First-principles data

formula & symmetry & case & functional & remark & H–Cu separation averaged over 4 neighbours of the defect's hydrogen atom (72-site supercell, single-k-point sampling) [Å] \\
\hline
cubic Cu2O & Pn-3m & nearest-neighbor H_i–Va_O pair, charge +1, D2d but nearly Td symmetry & PBEsol at r²SCAN's lattice & the H fills the vacancy & 1.639 \\